DFT results

tetragonal CuNiTi in P4/nmm | r2SCAN meta-GGA | net magnetic moment: 0.0 μB per atom
rhombohedral RhNdCl in R-3m | vdW-DF3-opt2 (remark: 4f moments left out) | net magnetic moment: 0.0 μB per atom
cubic CuLiTe in F-43m | r2SCAN+rVV10 | net magnetic moment: 0.0 μB per atom
BaCaGaF7 in P21/c | r2SCAN meta-GGA | net magnetic moment: 0.0 μB per atom
trigonal Mn$_8$NbHf$_3$ in P3m1 | r2SCAN meta-GGA | net magnetic moment: 0.0 μB per atom
cubic NpBa$_6$O$_8$ in Fm-3m | r2SCAN meta-GGA (remark: the magnetic order is undecided) | net magnetic moment: 0.0 μB per atom
orthorhombic IrSbS in Pca2$_1$ | HSE06 hybrid DFT | net magnetic moment: 0.0 μB per atom
monoclinic Hf$_8$Te$_7$Se$_{32}$S in C2/m | vdW-DF-cx | net magnetic moment: 0.0 μB per atom
tetragonal Y$_3$Si$_2$ in P4/mbm | r2SCAN meta-GGA (remark: the magnetic order is undecided) | net magnetic moment: 0.1 μB per atom
monoclinic Sb$_2$Se$_3$O$_9$ in P2$_1$/c | HSE06 hybrid DFT | net magnetic moment: 0.0 μB per atom
trigonal InTiHfN in P-3m1 | r2SCAN meta-GGA | net magnetic moment: 0.0 μB per atom
monoclinic Ti$_8$BePb$_7$O$_{24}$ in Pm | B3LYP | net magnetic moment: 0.0 μB per atom